Relaxed structures from a DFT study of Bi on As's site at the Ga core of the 30° Shockley partial in GaAs (F-43m)

They can include metastable forms and reference structures, such as a clean host or a free molecule. Learned potentials proposed many of the starting structures, and made any amorphous part.

The defect in the dipole's cell (As287BiGa288), relaxed in r2SCAN:
576
Lattice="21.4436 -19.6645 0.9696 20.3312 19.6645 -0.8532 0 0 16.0337" pbc="T T T"
As 12.497 9.399 -0.359
Ga 28.723 10.224 -0.287
As 17.196 6.132 -0.183
As 24.15 6.123 -0.153
Ga 19.517 6.942 -0.151
Ga 26.455 6.94 -0.206
As 19.49 9.395 -0.162
As 26.425 9.391 -0.209
Ga 14.831 10.21 -0.231
Ga 21.806 10.208 -0.157
As 14.864 12.672 -0.203
Ga 17.261 3.681 -0.119
Ga 24.216 3.671 -0.1
As 21.808 12.663 -0.121
Ga 17.195 13.491 -0.128
Ga 24.117 13.479 -0.149
As 24.142 15.933 -0.074
Ga 22.022 0.4 0.043
As 17.264 15.947 -0.04
Ga 19.593 16.778 -0.015
As 12.969 -0.458 0.141
Ga 15.215 0.412 0.052
Ga 26.85 -2.852 0.232
Bi 31.666 -3.553 0.337
Ga 12.987 -2.918 0.287
Ga 10.73 -6.306 0.47
Ga 31.626 -6.229 0.499
As 10.758 -3.897 0.476
As 8.392 -7.007 0.596
Ga 6.104 -2.9 0.721
Ga 34.192 -2.749 0.904
As 6.143 -0.426 0.86
Ga 3.905 0.443 0.968
As 41.232 -0.423 1.102
Ga 38.943 0.414 1.165
As 4.221 2.884 1.205
As 34.211 -0.321 1.301
Ga 6.582 3.685 1.268
As 6.636 6.141 1.369
Ga 34.492 3.748 1.507
As 34.526 6.19 1.536
Ga 8.982 6.924 1.559
Ga 11.339 10.224 1.635
As 11.428 2.808 1.683
As 32.193 2.988 1.675
As 13.692 6.126 1.723
Ga 29.908 6.996 1.671
As 29.891 9.435 1.694
As 9.584 -0.622 1.764
Ga 13.745 3.671 1.797
Ga 27.675 3.685 1.848
As 27.619 6.14 1.789
Ga 16.019 6.944 1.807
As 16.003 9.4 1.787
As 22.962 9.39 1.843
Ga 18.328 10.213 1.84
Ga 25.27 10.204 1.804
As 25.264 12.655 1.836
As 18.432 2.856 1.909
As 25.379 2.857 1.908
Ga 20.744 3.671 1.919
As 20.68 6.123 1.861
Ga 22.992 6.937 1.852
As 18.345 12.669 1.878
Ga 20.664 13.488 1.896
As 23.214 -0.42 2.046
As 30.023 -0.375 1.974
Ga 25.514 0.405 2.009
As 20.719 15.944 1.981
Ga 23.032 16.776 1.96
As 16.276 -0.417 2.112
Ga 11.767 0.395 2.075
Ga 18.573 0.408 2.067
As 18.732 -16.786 2.21
Ga 21.043 -15.957 2.177
As 21.036 -3.686 2.188
Ga 16.407 -2.869 2.215
Ga 23.346 -2.87 2.189
As 21.106 -13.502 2.252
Ga 16.498 -12.669 2.313
Ga 23.426 -12.685 2.262
As 16.501 -10.219 2.335
As 23.447 -10.229 2.29
Ga 18.81 -9.406 2.291
Ga 25.771 -9.416 2.333
As 18.787 -6.954 2.273
As 25.765 -6.958 2.306
Ga 21.098 -6.139 2.256
As 14.115 -3.705 2.306
As 28.007 -3.678 2.302
Ga 14.155 -6.159 2.351
Ga 28.093 -6.137 2.379
Ga 9.558 -3.01 2.408
Ga 30.292 -2.776 2.438
Ga 32.175 0.646 2.387
As 30.45 -10.266 2.485
Ga 11.876 -9.441 2.467
As 11.861 -6.998 2.496
As 32.807 -6.975 2.56
Ga 7.235 -6.2 2.615
As 7.253 -3.756 2.67
Ga 7.497 0.414 2.747
Ga 35.145 -6.161 2.759
As 35.249 -3.702 2.891
Ga 37.588 -2.889 2.964
As 2.838 -0.424 2.978
Ga 0.555 0.422 3.039
As 37.806 -0.432 3.157
Ga 35.534 0.397 3.263
As 7.798 2.827 3.26
As 35.626 2.877 3.469
Ga 10.171 3.584 3.61
As 10.166 6.068 3.596
Ga 33.379 6.99 3.561
Ga 31.084 3.848 3.688
As 31.051 6.263 3.678
Ga 12.498 6.917 3.706
As 12.504 9.387 3.662
Ga 28.736 10.224 3.718
As 14.928 2.851 3.845
As 28.832 2.887 3.849
As 17.191 6.125 3.827
Ga 26.462 6.952 3.798
As 19.492 9.394 3.845
As 26.431 9.402 3.797
Ga 14.832 10.216 3.781
As 14.853 12.679 3.813
As 21.915 2.854 3.932
Ga 17.253 3.671 3.894
Ga 24.217 3.673 3.907
As 24.158 6.126 3.853
Ga 19.513 6.939 3.858
Ga 21.809 10.211 3.851
As 21.82 12.667 3.886
Ga 17.187 13.486 3.887
Ga 24.132 13.489 3.858
As 24.186 15.948 3.932
Ga 22.057 0.403 4.04
Ga 28.899 0.415 3.99
As 17.263 15.941 3.995
Ga 19.583 16.776 4.006
As 19.763 -0.418 4.062
As 26.621 -0.417 4.057
Ga 15.056 0.408 4.086
As 22.187 -16.781 4.175
Ga 17.588 -15.955 4.235
Ga 24.515 -15.951 4.185
As 17.574 -3.692 4.216
As 24.504 -3.692 4.226
Ga 19.873 -2.869 4.183
As 12.732 -0.437 4.197
As 17.643 -13.499 4.3
As 24.585 -13.497 4.269
Ga 19.952 -12.681 4.265
Ga 26.917 -12.685 4.332
As 19.964 -10.225 4.293
Ga 22.28 -9.41 4.29
As 15.326 -6.964 4.34
As 22.262 -6.957 4.27
Ga 17.629 -6.143 4.279
Ga 24.582 -6.145 4.294
Ga 12.94 -2.885 4.298
Ga 26.813 -2.865 4.264
As 13.049 -10.24 4.438
As 26.951 -10.223 4.351
Ga 15.349 -9.412 4.351
As 29.298 -6.934 4.409
As 31.66 -3.58 4.43
Ga 29.286 -9.409 4.459
Ga 10.671 -6.142 4.487
Ga 31.628 -6.068 4.503
As 10.638 -3.662 4.5
As 8.384 -6.993 4.603
Ga 6.173 -2.901 4.723
As 6.42 -0.438 4.818
Ga 34.048 -2.833 4.867
Ga 4.094 0.418 4.94
Ga 32.259 0.648 4.868
As 41.164 -0.423 5.135
Ga 38.878 0.418 5.21
As 4.251 2.875 5.203
As 34.39 -0.421 5.279
Ga 6.599 3.678 5.261
As 6.649 6.139 5.365
Ga 34.511 3.759 5.492
As 34.534 6.198 5.547
As 32.228 2.977 5.637
Ga 8.989 6.93 5.558
Ga 11.332 10.254 5.627
As 11.387 2.783 5.715
As 13.682 6.105 5.739
Ga 29.902 7.007 5.708
As 29.889 9.443 5.714
Ga 13.726 3.644 5.817
Ga 27.661 3.7 5.833
As 27.612 6.152 5.801
Ga 16.012 6.933 5.816
As 16.002 9.392 5.795
As 22.961 9.388 5.85
Ga 18.329 10.206 5.848
Ga 25.269 10.201 5.812
As 25.259 12.649 5.849
As 30.238 -0.348 5.943
As 18.437 2.856 5.914
As 25.37 2.86 5.919
Ga 20.747 3.672 5.924
As 20.682 6.123 5.867
Ga 22.993 6.936 5.856
As 18.348 12.662 5.884
Ga 20.668 13.486 5.9
Ga 18.59 0.408 6.038
Ga 25.474 0.406 6.045
As 20.731 15.942 5.983
Ga 23.043 16.782 5.956
As 16.301 -0.424 6.058
As 23.185 -0.421 6.074
As 18.722 -16.784 6.225
Ga 21.036 -15.953 6.19
As 21.026 -3.687 6.206
Ga 16.407 -2.875 6.207
Ga 23.332 -2.871 6.208
As 21.103 -13.498 6.262
Ga 16.504 -12.665 6.32
Ga 23.422 -12.675 6.272
As 16.503 -10.216 6.349
As 23.45 -10.22 6.298
Ga 18.81 -9.405 6.303
Ga 25.777 -9.405 6.342
As 18.784 -6.953 6.288
As 25.774 -6.946 6.313
Ga 14.16 -6.162 6.345
Ga 21.095 -6.14 6.269
As 14.116 -3.71 6.283
As 28.069 -3.656 6.285
Ga 30.399 -2.783 6.334
Ga 11.627 0.383 6.272
Ga 11.876 -9.444 6.441
As 11.864 -7.003 6.436
Ga 28.102 -6.117 6.383
As 30.453 -10.258 6.49
As 32.793 -6.934 6.547
Ga 7.23 -6.213 6.633
Ga 9.526 -3.008 6.625
As 7.229 -3.773 6.715
Ga 35.133 -6.146 6.78
As 35.182 -3.686 6.888
As 2.878 -0.415 6.917
Ga 7.354 0.436 6.948
Ga 37.535 -2.876 6.965
Ga 0.588 0.423 6.997
As 37.713 -0.416 7.207
As 9.518 -0.615 7.256
Ga 35.417 0.445 7.342
As 7.761 2.855 7.288
As 35.602 2.903 7.484
Ga 10.15 3.604 7.631
As 10.157 6.082 7.605
Ga 33.37 6.997 7.569
Ga 31.083 3.731 7.672
As 31.068 6.183 7.676
Ga 12.492 6.931 7.709
As 12.498 9.405 7.657
Ga 28.722 10.226 7.73
As 28.809 2.892 7.836
As 17.199 6.131 7.834
Ga 26.451 6.948 7.81
As 26.424 9.396 7.808
Ga 14.832 10.216 7.786
As 14.858 12.677 7.815
Ga 28.996 0.447 7.905
As 14.951 2.846 7.851
As 21.908 2.853 7.943
Ga 17.262 3.68 7.898
Ga 24.211 3.674 7.916
As 24.148 6.126 7.864
Ga 19.519 6.94 7.866
As 19.493 9.393 7.854
Ga 21.809 10.207 7.86
As 21.811 12.661 7.896
Ga 17.191 13.488 7.888
Ga 24.119 13.478 7.867
As 24.148 15.932 7.942
As 26.694 -0.406 8.027
As 17.258 15.944 7.976
Ga 19.589 16.779 8.001
As 19.716 -0.416 8.079
Ga 15.216 0.409 8.068
Ga 22.016 0.402 8.058
As 22.197 -16.782 8.175
Ga 17.581 -15.957 8.25
Ga 24.525 -15.953 8.184
As 17.551 -3.687 8.227
As 24.532 -3.683 8.222
Ga 19.852 -2.867 8.193
Ga 26.852 -2.856 8.247
As 12.97 -0.458 8.158
As 17.639 -13.5 8.312
As 24.589 -13.498 8.269
Ga 19.95 -12.681 8.276
Ga 26.924 -12.694 8.334
As 19.968 -10.226 8.301
Ga 22.284 -9.408 8.299
As 22.269 -6.954 8.278
Ga 17.616 -6.14 8.289
Ga 24.589 -6.137 8.3
Ga 12.987 -2.919 8.304
As 13.026 -10.219 8.447
As 26.952 -10.229 8.357
Ga 15.336 -9.411 8.361
As 15.31 -6.96 8.352
As 29.295 -6.935 8.416
As 31.648 -3.586 8.403
Ga 29.285 -9.409 8.467
Ga 10.73 -6.305 8.486
Ga 31.625 -6.068 8.512
As 10.758 -3.897 8.493
As 8.393 -7.006 8.613
Ga 6.108 -2.9 8.737
Ga 34.004 -2.807 8.886
As 6.145 -0.426 8.877
Ga 3.908 0.445 8.985
As 41.228 -0.422 9.12
Ga 38.937 0.412 9.183
As 4.224 2.886 9.222
As 34.166 -0.365 9.302
Ga 6.584 3.688 9.284
As 6.639 6.145 9.386
Ga 34.489 3.748 9.524
As 34.525 6.19 9.553
Ga 8.984 6.929 9.574
Ga 11.332 10.251 9.634
As 11.429 2.807 9.699
As 32.188 2.998 9.687
As 13.695 6.121 9.733
Ga 29.906 6.999 9.687
As 29.89 9.437 9.71
As 9.585 -0.623 9.782
Ga 13.747 3.668 9.812
As 27.616 6.146 9.802
Ga 16.02 6.944 9.822
As 16.005 9.4 9.801
Ga 25.271 10.205 9.822
As 18.432 2.856 9.927
As 25.376 2.86 9.921
Ga 20.744 3.672 9.936
Ga 27.669 3.694 9.855
As 20.68 6.124 9.879
Ga 22.991 6.938 9.87
As 22.962 9.39 9.861
Ga 18.331 10.212 9.855
As 18.346 12.667 9.892
As 25.265 12.655 9.854
Ga 20.665 13.487 9.91
As 30.036 -0.402 9.961
Ga 25.507 0.407 10.015
As 20.725 15.942 9.991
Ga 23.037 16.776 9.973
As 16.276 -0.418 10.13
As 23.208 -0.418 10.058
Ga 11.768 0.394 10.092
Ga 18.572 0.408 10.085
As 18.732 -16.788 10.228
Ga 21.043 -15.957 10.194
As 21.029 -3.687 10.202
Ga 16.405 -2.869 10.233
Ga 23.336 -2.87 10.197
As 21.107 -13.502 10.269
Ga 16.497 -12.669 10.329
Ga 23.427 -12.684 10.278
As 23.449 -10.227 10.306
Ga 18.809 -9.406 10.307
Ga 25.774 -9.414 10.349
As 18.786 -6.954 10.29
As 25.765 -6.957 10.321
Ga 21.096 -6.139 10.272
As 14.114 -3.705 10.324
As 28.044 -3.675 10.292
Ga 30.369 -2.819 10.308
As 16.5 -10.22 10.352
Ga 14.155 -6.158 10.369
Ga 28.09 -6.131 10.39
Ga 9.559 -3.011 10.425
Ga 32.167 0.656 10.383
As 30.451 -10.259 10.5
Ga 11.875 -9.439 10.484
As 11.861 -6.997 10.513
As 32.795 -6.936 10.554
Ga 7.236 -6.201 10.632
As 7.255 -3.756 10.688
Ga 35.138 -6.149 10.779
Ga 7.498 0.414 10.764
As 35.193 -3.691 10.872
Ga 37.552 -2.889 10.959
As 2.839 -0.424 10.993
Ga 0.555 0.422 11.054
As 37.79 -0.435 11.17
Ga 35.505 0.366 11.27
As 7.798 2.826 11.276
As 35.616 2.857 11.478
Ga 10.172 3.584 11.625
As 10.166 6.067 11.61
Ga 33.377 6.992 11.577
Ga 31.081 3.851 11.701
As 31.049 6.265 11.694
Ga 12.499 6.915 11.71
As 12.506 9.383 11.653
Ga 28.736 10.224 11.736
As 28.829 2.886 11.844
As 17.191 6.125 11.843
Ga 26.463 6.951 11.816
As 26.431 9.402 11.815
Ga 14.831 10.218 11.793
As 14.852 12.682 11.825
As 14.928 2.851 11.862
As 21.915 2.854 11.949
Ga 17.253 3.671 11.911
Ga 24.217 3.673 11.923
As 24.158 6.126 11.871
Ga 19.512 6.939 11.876
As 19.491 9.394 11.863
Ga 21.809 10.211 11.869
As 21.82 12.667 11.903
Ga 17.187 13.486 11.898
Ga 24.132 13.489 11.875
As 24.186 15.948 11.948
Ga 28.886 0.416 11.963
As 17.265 15.941 11.979
Ga 19.584 16.776 12.006
As 19.763 -0.418 12.079
As 26.612 -0.418 12.06
Ga 15.057 0.408 12.104
Ga 22.056 0.403 12.056
As 22.187 -16.782 12.191
Ga 17.578 -15.963 12.249
Ga 24.515 -15.952 12.202
As 17.574 -3.691 12.233
As 24.501 -3.694 12.222
Ga 19.873 -2.869 12.2
Ga 26.808 -2.866 12.243
As 12.733 -0.437 12.215
As 17.638 -13.505 12.316
As 24.585 -13.497 12.286
Ga 19.948 -12.684 12.281
Ga 26.917 -12.686 12.349
As 19.962 -10.228 12.308
Ga 22.278 -9.413 12.305
As 22.26 -6.959 12.286
Ga 17.629 -6.143 12.296
Ga 24.58 -6.147 12.308
Ga 12.94 -2.885 12.317
As 26.951 -10.224 12.367
Ga 15.348 -9.412 12.368
As 15.326 -6.964 12.357
As 29.297 -6.937 12.42
As 31.658 -3.58 12.364
As 13.048 -10.238 12.454
Ga 29.287 -9.412 12.477
Ga 10.671 -6.142 12.505
Ga 31.625 -6.068 12.517
As 10.638 -3.662 12.518
As 8.384 -6.993 12.621
Ga 6.174 -2.901 12.739
As 6.42 -0.438 12.834
Ga 34.043 -2.836 12.884
Ga 32.251 0.658 12.865
Ga 4.094 0.416 12.956
As 41.16 -0.424 13.146
Ga 38.873 0.417 13.222
As 4.25 2.872 13.22
As 34.371 -0.423 13.304
Ga 6.598 3.675 13.277
As 6.647 6.135 13.382
Ga 34.509 3.759 13.499
As 34.533 6.198 13.56
Ga 8.987 6.925 13.573
Ga 11.343 10.224 13.624
As 11.386 2.784 13.731
As 32.226 2.98 13.651
Ga 29.902 7.004 13.727
As 29.889 9.442 13.731
Ga 13.725 3.647 13.832
Ga 27.667 3.688 13.844
As 13.68 6.108 13.751
As 27.615 6.143 13.815
Ga 16.01 6.934 13.831
As 16 9.393 13.808
Ga 25.269 10.199 13.831
As 30.203 -0.297 13.922
As 18.438 2.857 13.932
As 25.372 2.858 13.933
Ga 20.748 3.671 13.943
As 20.681 6.123 13.885
Ga 22.993 6.935 13.874
As 22.96 9.388 13.868
Ga 18.326 10.208 13.864
As 25.258 12.648 13.867
As 18.347 12.665 13.898
Ga 20.666 13.487 13.915
As 20.726 15.944 13.993
Ga 23.039 16.782 13.97
As 16.302 -0.423 14.076
As 23.187 -0.423 14.088
Ga 18.592 0.408 14.056
Ga 25.476 0.404 14.055
As 18.719 -16.785 14.238
Ga 21.034 -15.955 14.205
As 21.033 -3.688 14.22
Ga 16.409 -2.874 14.226
Ga 23.342 -2.873 14.218
Ga 30.286 -2.719 14.159
As 21.101 -13.5 14.278
Ga 16.503 -12.665 14.335
Ga 23.42 -12.678 14.288
As 23.447 -10.223 14.313
Ga 18.811 -9.405 14.319
As 18.785 -6.953 14.304
As 25.77 -6.951 14.329
Ga 21.096 -6.14 14.285
As 14.118 -3.71 14.301
As 28.016 -3.665 14.271
Ga 11.626 0.384 14.288
As 16.503 -10.216 14.365
Ga 25.773 -9.411 14.358
Ga 14.16 -6.162 14.363
Ga 28.101 -6.13 14.393
As 30.453 -10.266 14.506
Ga 11.876 -9.444 14.459
As 11.864 -7.003 14.454
As 32.808 -6.978 14.542
Ga 9.524 -3.008 14.642
Ga 7.229 -6.213 14.651
As 7.228 -3.773 14.733
Ga 35.138 -6.149 14.799
As 35.23 -3.684 14.889
As 2.876 -0.416 14.932
Ga 37.569 -2.88 14.959
Ga 0.586 0.42 15.01
Ga 7.353 0.435 14.964
As 37.719 -0.418 15.221
As 9.517 -0.615 15.272
As 7.76 2.853 15.305
Ga 35.43 0.461 15.35
As 35.606 2.916 15.494
Ga 10.149 3.603 15.648
As 10.156 6.08 15.623
Ga 33.371 6.994 15.585
Ga 31.086 3.726 15.693
As 31.069 6.179 15.694
Ga 12.492 6.928 15.726
Ga 28.986 0.443 15.93
As 14.949 2.85 15.868
As 28.811 2.889 15.856
As 26.689 -0.406 16.045
As 21.911 2.851 15.96
As 19.721 -0.416 16.097
As 22.192 -16.785 16.19
Ga 24.52 -15.96 16.2
As 17.557 -3.687 16.244
As 24.533 -3.685 16.24
Ga 19.86 -2.867 16.21
Ga 17.585 -15.953 16.264
As 17.641 -13.497 16.327
As 24.582 -13.507 16.285
Ga 19.951 -12.68 16.292
Ga 26.915 -12.708 16.35
As 19.968 -10.225 16.318
Ga 22.284 -9.409 16.316
As 22.27 -6.954 16.295
Ga 17.617 -6.14 16.306
Ga 24.59 -6.14 16.318
As 26.936 -10.249 16.373
Ga 15.336 -9.412 16.377
As 15.311 -6.96 16.369
As 29.27 -6.977 16.433
As 13.027 -10.22 16.464
Ga 29.265 -9.44 16.483
